crystal; space group; system; method; remark; total energy with respect to the P31m-ordered phase [meV per atom]
SnSiGe2; P3m1; P3m1 order with 75% unlike pairs; PET-OMat-S (machine-learned potential); -; 20.40
C1 N1 Ta4; P312, #149; -; PBE+rVV10L; doubtful: it includes the strain energy of another functional's geometry; -15.65